Co4Cu (I4/mmm), neutral Cu vacancy, 25-atom cell by OFR2 => D(E) averaged from about 0.4 eV below to about 0.4 eV above E_F 1.007 states/eV per atom, spin polarisation near the Fermi level -68.79 %, net spin magnetic moment per cell 34.68 μ_B, largest single-site spin moment (m_max) 1.789 μ_B